Computed values

compound & symmetry & case & functional & remark & result \\
\hline
In₄GaScN₆ & Pmm2 & - & r2SCAN meta-GGA & - & hole effective mass mh* harmonically averaged over directions 0.312 m_e; formation energy referenced to the Pmm2 phases of Ga₅ScN₆ and In₅ScN₆ 14.16 meV per atom \\
La₂AgAs₂O & C2/m & - & DFT (PBEsol) & - & formation enthalpy -1.7 eV atom⁻¹ \\
YBiSe & P4/nmm & (100) face, 10.6 Å thick layer & MACE-MPA-0 (machine-learned potential) & - & surface energy 0.4 J/m^2 \\
Ba3LaO4 & C2/m & (010) surface, 5.7 Å film & BEEF-vdW & - & DOS near EF (about ±0.2 eV) 0.326 states/eV per atom \\
YbIr & - & (110) slab, approximately 12 Å thick, with Co on the outermost Ir sites & DFT (PBEsol) & doubtful & mean nearest-neighbour distance 2.631 angstrom; distance between the outermost atomic planes 10.27 angstrom; shortest interatomic distance between a substituted site and the remainder of the film 2.532 angstrom \\
Ag₂SnSe₃ & Fdd2 & Mn incorporated on the Ag sublattice (site 1 of 3), on 1 of 8 sublattice sites & DFT (PBEsol) & - & a-axis lattice constant 8.471 angstrom; lattice parameter b 25.53 angstrom; cell length c 11.89 angstrom; avg. dopant–NN distance (4 neighbors) 2.481 angstrom; ΔV_atom/V_atom -0.035 % \\
Ba2Ir2SO3 & Pm & - & HSE06 hybrid DFT & - & DOS near EF (about ±0.4 eV) 0.284 states/eV per atom \\
Ag₂CdSnS₄ & Pm & Br incorporated on the S sublattice (site 2 of 4), on 1 of 16 sublattice sites & r2SCAN meta-GGA & - & a-axis lattice constant 6.695 angstrom; lattice parameter b 4.205 angstrom; cell length c 7.283 angstrom; avg. dopant–NN distance (4 neighbors) 3.070 angstrom; ΔV_atom/V_atom 3.245 % \\
InCoF6 & R-3 & neutral Co-on-In antisite, 32-atom cell & DFT (PBEsol) & - & DOS near EF (about ±0.4 eV) 0.596 states/eV per atom; spin polarization around the Fermi energy -81.47 %; total magnetization of the cell 19.6 μB; maximum site-projected spin moment 3.090 μB \\
CsMnBiCl₆ & P312 & - & MACE-MPA-0 (machine-learned potential) & - & G_VRH 4.03 GPa; E_Hill 10.72 GPa; elastic constant C11 24.19 GPa; elastic constant C12 12.80 GPa; elastic constant C13 6.53 GPa; elastic constant C33 9.55 GPa \\
Ir₄Pt₂AlCo₅ & I4/mmm & - & DFT (PBEsol) & doubtful & formation enthalpy -0.1 eV atom⁻¹ \\
In₂Al₂NAs₃ & Amm2 & - & AM05 & - & DOS near EF (about ±0.4 eV) 0.172 states/eV per atom \\
3R-NbSe₂ & R3m & - & r²SCAN+D3(BJ) & - & DOS near EF (about ±0.4 eV) 0.714 states/eV per atom \\
HfTa₆Mo₂ & C2/m & - & r²SCAN+SOC & - & DOS near EF (about ±0.2 eV) 0.945 states/eV per atom \\
Sc₄GeO₈ & C2/m & - & HISS & - & theoretical lowest direct band-gap energy E_dir 6.340 eV \\
InGa₂BAs₄ & Cm & (010) face, 3.9 Å thick layer & HSE03 & - & ionisation energy 5.6 eV \\